First-principles data

## N5Sc4Ti (space group I4/mmm), neutral Ti monovacancy, supercell size: 50 atoms, reference: pure elements
PET-OMat-S (machine-learned potential) results
defect formation enthalpy ΔHf: 4.2 eV

## MnCO3 (manganous carbonate) (space group P2/c), neutral Mn monovacancy, supercell size: 40 atoms, reference: pure elements
PBEsol results
remark: not the ground state
defect formation enthalpy ΔHf: 1.7 eV

## PtTa (space group Pmma), neutral Pt monovacancy (site 1 of 2), Ta-rich case, periodic cell with 24 atoms
PET-MAD-S 1.6 (machine-learned potential) results
defect formation enthalpy ΔHf: 2.5 eV

## N4Sc3Zr (space group Cmmm), neutral Sc monovacancy (site 2 of 2), supercell size: 32 atoms, reference: pure elements
PET-OMat-S (machine-learned potential) results
defect formation enthalpy ΔHf: 5.2 eV

## ordered K0.8Na0.2At (space group R-3m), neutral At on the K site (site 2 of 2), supercell size: 30 atoms, reference: pure elements
PBEsol results
defect formation enthalpy ΔHf: 3.8 eV

## Ir3LaPt2 (space group P6/mmm), neutral Ir on the Pt site, supercell size: 36 atoms, reference: pure elements
HSE06 results
remark: doubtful: it includes the strain energy of another functional's geometry
defect formation enthalpy ΔHf: 0.8 eV

## InTi3 (space group Pm-3n), neutral Ti on the In site, In-rich case, periodic cell with 32 atoms
LDA results
remark: doubtful: it includes the strain energy of another functional's geometry
defect formation enthalpy ΔHf: 1.2 eV

## GePdPt (space group P6_3mc), neutral Pt self-interstitial, supercell size: 36 atoms, reference: pure elements
r2SCAN results
defect formation enthalpy ΔHf: 2.2 eV

## Al6InP7 (space group I-4m2), neutral In self-interstitial, supercell size: 28 atoms, reference: pure elements
AM05 results
remark: doubtful: it includes the strain energy of another functional's geometry
defect formation enthalpy ΔHf: 3.7 eV

## In7Rh5 (space group I4mm), neutral Rh monovacancy (10-fold site), Rh-rich case, periodic cell with 36 atoms
OFR2 results
remark: doubtful: it includes the strain energy of another functional's geometry
defect formation enthalpy ΔHf: 1.0 eV

## BaGe6 (space group P2_1/m), neutral Ge monovacancy (site 2 of 3), Ba-rich case, periodic cell with 28 atoms
PET-OMat-S (machine-learned potential) results
defect formation enthalpy ΔHf: 0.5 eV

## AlCuMo2Ru4 (space group R-3m), neutral Ru monovacancy (8-fold site), supercell size: 32 atoms, reference: pure elements
r2SCAN results
defect formation enthalpy ΔHf: 1.9 eV

## HfLuO5Sc (space group Cmc2_1), neutral O monovacancy (site 1 of 5), supercell size: 32 atoms, reference: pure elements
LDA results
remark: doubtful: it includes the strain energy of another functional's geometry
defect formation enthalpy ΔHf: 7.2 eV

## ordered Hf0.5Ti0.5Se2 (space group Imma), neutral F at an interstitial site, supercell size: 24 atoms, reference: pure elements
mBEEF results
remark: doubtful: it includes the strain energy of another functional's geometry
defect formation enthalpy ΔHf: -0.2 eV

## NbO8Ti3 (space group Pmm2), neutral Ti monovacancy (site 3 of 3), supercell size: 24 atoms, reference: pure elements
vdW-DF3-opt2 results
remark: doubtful: it includes the strain energy of another functional's geometry
defect formation enthalpy ΔHf: 10.2 eV

## AgMgPdPt (space group Pmmm), neutral Pt on the Ag site, supercell size: 32 atoms, reference: pure elements
HSE06 results
remark: doubtful: it includes the strain energy of another functional's geometry
defect formation enthalpy ΔHf: -0.2 eV

## IrLa8Pt5 (space group I-4), neutral Pt on the La site (next to 3 Pt), supercell size: 28 atoms, reference: pure elements
PET-OMAD-S (machine-learned potential) results
defect formation enthalpy ΔHf: 0.6 eV

## N3Ti4 (space group Cmmm), neutral Ti self-interstitial, N-rich case, periodic cell with 28 atoms
rev-vdW-DF2 results
remark: doubtful: it includes the strain energy of another functional's geometry
defect formation enthalpy ΔHf: 10.0 eV

## La5Pb3S (space group P6_3/mcm), neutral N at an interstitial site, supercell size: 36 atoms, reference: pure elements
r2SCAN results
defect formation enthalpy ΔHf: -1.2 eV

## GeHf2O8Ti (space group P2/m), neutral F at an interstitial site, supercell size: 24 atoms, reference: pure elements
SevenNet-0 (machine-learned potential) results
defect formation enthalpy ΔHf: 0.7 eV

## Ru6TaW (space group P4/mmm), neutral W on the Ru site (next to 8 Ru, 2 Ta and 2 W), supercell size: 32 atoms, reference: pure elements
SG4 results
remark: doubtful: it includes the strain energy of another functional's geometry
defect formation enthalpy ΔHf: 0.6 eV

## ordered Ge0.3125Si0.6875 (space group Cm), neutral Ge monovacancy (site 2 of 5), Ge-rich case, periodic cell with 32 atoms
r2SCAN results
defect formation enthalpy ΔHf: 3.6 eV

## Hf4SSe3Te4 (space group Pm), neutral Hf vacancy (site 2 of 4), 24-atom cell, from the pure elements
r²SCAN+D3(BJ) results
remark: doubtful: it includes the strain energy of another functional's geometry
defect formation enthalpy ΔHf: 5.3 eV

## NbW3Se6Te2 (space group P3m1), neutral Nb-on-Te antisite (site 1 of 2), 36-atom cell, from the pure elements
r2SCAN results
remark: doubtful: it includes the strain energy of another functional's geometry
defect formation enthalpy ΔHf: 2.5 eV